{"formula": "amorphous In-Ga-Zn oxide (In:Ga:Zn = 5:1:6)", "case": "Zn atom (bonded to 5 O at 1.89 to 2.35 Å), defect-free, quenched sample 7", "xc": "r²SCAN with semicore states", "remark": "such values missed their lab check; a learned potential made the glass", "quadrupole coupling C_Q of ⁶⁷Zn [MHz]": -30.2}
{"formula": "reaction Ru(cymene)(chd)* → Ru(cyclo[C(CH(CH2)(CH3))CHCHC(CH3)CHCH])(chd)* + H* on Ru(10-15) precovered with 0.6 cymene per nm²", "case": "1.69 nm² cell, chd: 1,3-cyclohexadiene, cymene: p-cymene", "xc": "harmonic transition-state theory on optB88-vdW//rev-vdW-DF2", "remark": "the same calculation in rev-vdW-DF2 missed its lab check on clean surfaces' barriers; the search may have missed a lower arrangement of the layer; may be too fast, as any rise to the separated fragments isn't counted", "log10 of the reaction probability per collision from the gas (300 °C, if the layer doesn't block it)": 0.0}
{"formula": "an O vacancy with 2 N in place of 2 O beside it near the interface of amorphous SiO2 on amorphous InGaZnO4", "case": "3.3 Å into the amorphous InGaZnO4 from interface 1", "xc": "r²SCAN", "remark": "one site in one model; shallow levels aren't counted; includes a wider rearrangement of the stack; a more oxidized form may be more stable", "stable charge with the Fermi level at the VBM of amorphous InGaZnO4 [e]": 6, "stable charge with the Fermi level at the CBM of amorphous InGaZnO4 [e]": 0.00}
{"formula": "bare AlN(10-10)", "case": "ordered monolayer of the carboxylic acid C13H23F3O2 (R-COOH → RCOO* + H*, R = 12,12,12-trifluorododecyl, H* on a surface anion), 4.32 molecules per nm², 2 per cell", "xc": "r²SCAN+rVV10 on rev-vdW-DF2 geometries", "remark": "this kind of calculation missed its lab check; such changes were mostly too negative", "change in work function on coating (the step in the vacuum level, with no band bending) [eV]": 0.38}
{"formula": "wurtzite GaN", "sg": "P63mc", "case": "interstitial Rh, charge -1", "xc": "r²SCAN", "remark": "such values missed their lab check, which had only other elements", "initial-state Ga 2p binding-energy shift from the perfect crystal (one atom 2.2 Å from the defect's centre) [eV]": -0.12, "initial-state Ga 2p binding-energy shift from the perfect crystal (mean over 2 atoms 2.4 Å from the defect's centre) [eV]": -0.60, "initial-state Ga 2p binding-energy shift from the perfect crystal (mean over 2 atoms 2.5 Å from the defect's centre) [eV]": -0.69, "initial-state Ga 2p binding-energy shift from the perfect crystal (one atom 2.9 Å from the defect's centre) [eV]": -0.47, "initial-state Ga 2p binding-energy shift from the perfect crystal (one atom 3.6 Å from the defect's centre) [eV]": -0.61, "initial-state Ga 2p binding-energy shift from the perfect crystal (one atom 3.7 Å from the defect's centre) [eV]": -0.59}
{"formula": "dimerized Ge(100)-(2×1), θ(H) = 1 ML, one H on every dimer atom", "case": "reaction Ge-H* + BCl3 → Ge-Cl* + BHCl2 (ligand's swap with surface hydrogen), 1.28 nm² cell", "xc": "HSE06-D3(BJ)//r²SCAN+rVV10", "remark": "not checked against measurements", "activation barrier (from the adsorbed state) [eV]": 0.44, "transition-state energy (relative to the separated reactants) [eV]": 0.01, "reverse barrier (from the adsorbed products) [eV]": 0.52, "overall barrier (largest rise from any state to a later one, desorption included) [eV]": 0.44}
{"formula": "amorphous HfO2 on amorphous SiO2", "case": "O atom (bonded to 1 O at 1.45 Å and 2 Hf at 2.21 to 2.24 Å; 2.8 Å from the defect's centre; 3.0 Å into the amorphous HfO2 from the interface) at interstitial O (charge +2; 1.8 Å into the amorphous HfO2 from the interface) in a stack", "xc": "r²SCAN ΔSCF on HSE06 geometries", "remark": "atoms' shifts narrowly missed their lab check; one small model of the interface; includes a wider rearrangement of the stack; atoms move off their sites; a final state kept from drawing electrons into an empty level", "core-level O 1s binding-energy shift (relative to the same atom without the defect) [eV]": 3.66}
{"formula": "dissociation of adsorbed C2H5 into adsorbed CH3 and CH2 on the Al-terminated Ni2Al3(10-11) surface", "xc": "harmonic transition-state theory on RPBE//rev-vdW-DF2", "log10 of the forward rate constant in s⁻¹ (200 °C)": -6.7, "log10 of the forward rate constant in s⁻¹ (300 °C)": -3.2, "log10 of the forward rate constant in s⁻¹ (400 °C)": -0.7, "log10 of the backward rate constant in s⁻¹ (300 °C, per site at unit coverages)": -8.2}
{"formula": "V (vanadium)", "sg": "Im-3m", "case": "F in an interstitial position (F_i), most stable site, F next to 6 V", "xc": "r²SCAN", "remark": "run without spin, though r2SCAN would give the crystal moments", "shortest F-V distance [Å]": 1.95, "distance of F from the nearest ideal V site [Å]": 1.49}
{"formula": "MoCl5 adsorbed on amine-functionalized monoclinic HfO2(001) with bridging NH2 and bridging OH at 3.8 and 3.8 per nm², respectively", "case": "coverage 0.95 per nm², intact", "xc": "ωB97M-V//r²SCAN+rVV10", "remark": "not checked against measurements; partly dissociated, with a bond stretched by over 18%; the surface is metastable, as it has a lower form", "adsorption energy (negative if bound) [eV]": -2.19}
{"formula": "rutile germanium dioxide", "case": "Ga atom occupying a Ge lattice site (Ga_Ge), net spin 1 μB at charge 0 and 0 μB at charge -1", "xc": "HISS", "remark": "such barriers missed their lab check, and real ones can be far lower", "classical capture barrier from the configuration-coordinate curves (electron capture at charge 0) [eV]": 1.17}
{"formula": "the reaction H2O* → OH* + H* on Mo(110) precovered with 1.1 PhMe per nm²", "case": "1.75 nm² cell", "xc": "RPBE//rev-vdW-DF2", "remark": "any barrier to entering the layer is left out", "energy of the transition state relative to the gas-phase reactant [eV]": 0.36}
{"formula": "N on C's site near the interface of nitrided SiO2 on the polar faces of 4H-SiC", "case": "3.8 Å into the 4H-SiC from interface 1, the Si face, (0001), of 4H-SiC against nitrided SiO2", "xc": "HISS", "remark": "one site in one model; shallow levels aren't counted", "stable charge with the Fermi level at the VBM of 4H-SiC [e]": 1, "stable charge with the Fermi level at the CBM of 4H-SiC [e]": -1}
{"formula": "the gas-phase reaction MoOCl4 + Si(OH)(OSiH3)3 → MoO(OH)Cl3 + SiCl(OSiH3)3", "case": "second reactant: a molecular model of a lone silanol; surface modeled: silica", "xc": "ωB97M-V//ωB97X-D3(BJ)", "remark": "not checked against measurements", "Gibbs energy of reaction at 100 °C and 1 bar [kJ/mol]": 8.1, "Gibbs energy of reaction at 200 °C and 1 bar [kJ/mol]": 7.8, "Gibbs energy of reaction at 300 °C and 1 bar [kJ/mol]": 7.7, "Gibbs energy of reaction at 400 °C and 1 bar [kJ/mol]": 7.6}
{"formula": "4H-silicon carbide", "case": "N–S defect pair (N_i–S_C), in its lowest form at each charge", "xc": "DD-r²SCAN", "remark": "not checked against measurements", "transition level above valence band (+1/-1) [eV]": 2.97, "pressure coefficient of the transition level's height above the valence band (+1/-1) [meV/GPa]": 5, "pressure coefficient of the transition level's depth below the conduction band (+1/-1) [meV/GPa]": -2}
{"formula": "amorphous indium gallium oxide with an atomic In:Ga ratio of 1:1", "case": "O atom (bonded to 1 In and 2 Ga; 3.60 Å from the defect) at interstitial H (charge -1; as a hydroxyl; nearest metals In at 2.4 Å, Ga at 2.6 Å, In at 2.8 Å, Ga at 3.1 Å and Ga at 3.3 Å)", "xc": "LAK on r²SCAN geometries", "remark": "such values missed their lab check; a learned potential made the glass; metals trap two of the electrons, and in HSE06 such forms are almost never as stable as charge +1", "quadrupole coupling C_Q of ¹⁷O [MHz]": -5.88}
{"formula": "the gas-phase ligand exchange Ir(EtCp)(CO)2 + AlCl3 → IrCl(CO)2 + Al(EtCp)Cl2", "xc": "transition-state theory with Eckart tunneling on PW6B95-D3(BJ)//ωB97X-D3(BJ)", "remark": "not checked against measurements; in ωB97M-V at 300 °C it's limited by the products' separation, so only an upper bound; the pair may be trapped as a complex", "log10 of the rate constant in cm³ molecule⁻¹ s⁻¹ (100 °C, high-pressure limit)": -27.8, "log10 of the rate constant in cm³ molecule⁻¹ s⁻¹ (200 °C, high-pressure limit)": -23.7, "log10 of the rate constant in cm³ molecule⁻¹ s⁻¹ (300 °C, high-pressure limit)": -21.1, "log10 of the rate constant in cm³ molecule⁻¹ s⁻¹ (400 °C, high-pressure limit)": -19.3}
{"formula": "hydroxylated (0001) surface of α-Al2O3 with a bridging OH density of 15.3 nm⁻²", "case": "O atom (in C4FeO4; bonded to C; 3.8 Å above the adsorbate-free surface's top heavy atom; one of 2 alike) of the adsorbed product of the step Fe(CO)5 → Fe(CO)4* + CO, coverage 0.73 per nm²", "xc": "r²SCAN ΔSCF on r²SCAN+rVV10 geometries", "remark": "its lab check passed, but had no case like this; the product may have lower forms; less sure, as electrons probably drifted into a level that the hole pulls down", "core-level O 1s binding energy (from the vacuum level of the adsorbate-free surface, calibrated to one measured line) [eV]": 537.44, "core-level O 1s binding-energy shift (relative to the substrate's own line) [eV]": 3.20, "final-state (screening) part of the O 1s shift (relative to the substrate's own line) [eV]": 0.10}
{"formula": "diamond cubic silicon", "case": "Se–S defect pair (Se_Si–S_Si), net spin 1 μB at charge +1 and 0 μB at charge 0", "xc": "HSE", "remark": "depends on the cell's size; such energies were too low in their lab check", "vertical emission energy if radiative (electron capture at charge +1) [eV]": 0.10, "vertical photoionization energy (electron release from charge 0) [eV]": 0.13, "vertical emission energy if radiative (hole capture at charge 0) [eV]": 1.01, "vertical photoionization energy (hole release from charge +1) [eV]": 1.04}
{"formula": "ZnInGaO4", "sg": "R3m", "case": "K on In's site, ordered model, charge -2, no free-carrier scattering, 1e20 defects/cm³", "xc": "r²SCAN + T-matrix and Boltzmann transport", "remark": "this method missed its lab check on dopants that give free carriers; the defect's scattering is probably a little low; the real, disordered material conducts heat much less well", "mean phonon-defect scattering rate from the force-constant change alone (0.5 THz) [ns⁻¹]": 0.026, "mean phonon-defect scattering rate from the force-constant change alone (1 THz) [ns⁻¹]": 0.44, "mean phonon-defect scattering rate from the force-constant change alone (1.5 THz) [ns⁻¹]": 52, "mean phonon-defect scattering rate from the force-constant change alone (2 THz) [ns⁻¹]": 9.1, "mean phonon-defect scattering rate from the force-constant change alone (3 THz) [ns⁻¹]": 64, "mean phonon-defect scattering rate from the force-constant change alone (4 THz) [ns⁻¹]": 81}
{"formula": "Co(CO)3(NO)* → Co(CO)3* + NO* over CoSi(100) terminated by Co and Si, N(CH3)2 precoverage 2.6 nm⁻²", "case": "1.17 nm² cell", "xc": "harmonic transition-state theory on RPBE//rev-vdW-DF2", "remark": "the layer rearranges into a higher form than its reference, and a lower one may exist; no saddle, as the path falls straight to the products; may be too fast, as any rise to the separated fragments isn't counted", "log10 of the reaction probability per collision from the gas (300 °C, if the layer doesn't block it)": -7.7}
{"formula": "monoclinic gallium oxide", "case": "Re atom occupying a Ga lattice site (Re_Ga), on the Ga site with 4 O neighbours at a mean 1.84 Å, net spin 0 μB at charge +4 and 1 μB at charge +3, in a metastable form at charge +3", "xc": "r²SCAN", "remark": "this method missed its lab check", "transition level above valence band (+4/+3) [eV]": 0.26, "transition level below conduction band (+4/+3) [eV]": 2.76}
{"formula": "Ta", "sg": "P42/mnm", "case": "Cr migration by the interstitial mechanism", "xc": "optB86b-vdW on r²SCAN geometries", "remark": "not checked against measurements; activation energies built on it missed their lab check", "migration barrier (along [001]) [eV]": 1.24, "migration barrier (in all three dimensions) [eV]": 1.37}
{"formula": "cyclo-CH2CH2CHCHCH/RuAl(110) (Al/Ru termination)", "xc": "optB88-vdW//rev-vdW-DF2", "remark": "the same calculation in rev-vdW-DF2 missed its lab check", "formation energy (against CH4(g) and H2(g)) [eV]": 3.88}
{"formula": "In2O3 (amorphous)", "case": "O atom (neighbours In at 2.01 Å (which has 6 O), In at 2.05 Å (6 O), In at 2.11 Å (6 O)), defect-free, quenched sample 7, 1 eV broadening, energy scale calibrated to ZnO's measured peak", "xc": "r²SCAN with a full core hole", "remark": "not checked against measurements; a learned potential made the glass", "peak cross-section of the O K-edge absorption (1st of 4 peaks) [Mb]": 0.89, "peak cross-section of the O K-edge absorption (2nd of 4 peaks) [Mb]": 0.71, "peak cross-section of the O K-edge absorption (3rd of 4 peaks) [Mb]": 0.87, "peak cross-section of the O K-edge absorption (4th of 4 peaks) [Mb]": 0.36}
{"formula": "Be/Zr co-substituted wurtzite AlN with cation-site fractions of 8.33% Be and 8.33% Zr", "case": "stress-free, one quasi-random Al40Be4Zr4N48 cell, uniform polarization reversal through the layered hexagonal structure", "xc": "r²SCAN+rVV10", "volume per cation site (at the transition state) [Å³]": 20.03, "c/a ratio (at the transition state)": 1.287, "calculated band gap (at the transition state) [eV]": 2.26}
{"formula": "tin substituting for tungsten next to one hydrogen adatom in free-standing monolayer 2H-WS2", "xc": "HSE", "remark": "the same atoms are lower as another defect; the spin is unsure; such sites, shapes and spins missed their lab check", "net spin moment (charge +1) [μB]": 2}
{"formula": "t-HfO2:Lu (P42/nmc) with 6.25% Lu on the cation sublattice and 1.56% charge-compensating V_O on the O sublattice", "case": "clamped to the polar phase's (111) plane at -2% biaxial strain, in its own lowest orientation, one quasi-random Hf30Lu2O63 cell", "xc": "GGA-PBEsol", "remark": "the same calculation in r2SCAN+rVV10 missed its lab check; the tetragonal cell is distorted, and is tetragonal only on average", "mean static permittivity (at fixed strain)": 30.7, "static permittivity normal to the film (at fixed strain, with its fourfold axis at about 55° to the film's normal)": 28.6, "lowest principal static permittivity (at fixed strain)": 19.2, "middle principal static permittivity (at fixed strain)": 33.0, "highest principal static permittivity (at fixed strain)": 40.1}
{"formula": "pristine Cu2O(111)", "case": "surface O atom (bonded to 2 Cu, and to Si of the adsorbate; 0.3 Å above the adsorbate-free surface's top heavy atom) beside reacted SiH4 (split into SiH3 (on Cu and O) and H (on Cu)), coverage 0.81 per nm²", "xc": "r²SCAN+rVV10", "remark": "another termination may be more stable; the surface is metastable, as it has a lower form; includes a rearrangement of the slab; other products may be lower", "shortest bond length O-Cu [Å]": 1.84, "longest bond length O-Cu [Å]": 2.01, "bond length O-Si (to the adsorbate) [Å]": 1.63}
{"formula": "cubic yttrium oxide", "sg": "Ia-3", "case": "O–Al defect pair (O_i–Al_Y), charge +1, spin 1/2, on the Y site with 6 O at a mean 2.28 Å, about C1 symmetry, nucleus: O with 4 Y at 2.23 to 2.33 Å, 2.78 Å from the atom with the most spin", "xc": "HSE", "remark": "this charge is never the stable one", "principal ¹⁷O hyperfine value (smallest in size) [MHz]": 0.27, "principal ¹⁷O hyperfine value (middle in size) [MHz]": 0.35, "principal ¹⁷O hyperfine value (largest in size) [MHz]": -19.9, "core-polarization part of the isotropic ¹⁷O hyperfine coupling [MHz]": 5.61}
{"formula": "reaction H2* → 2 H* on Si-terminated PtSi(011) (axes b < a < c) precovered with 5.1 H per nm²", "case": "1.58 nm² cell", "xc": "rev-vdW-DF2", "remark": "not checked against measurements", "reaction energy (each species adsorbed separately) [eV]": 0.17}
{"formula": "gas-phase dissociative ionization e⁻ + Zr(OMe)4(NHMe2) → Zr(OMe)3(NHMe2) + OCH3⁺ (rearranged) + 2 e⁻", "xc": "ωB97M-V//ωB97X-D3(BJ)", "remark": "not checked against measurements", "thermochemical threshold energy at 0 K [eV]": 12.00}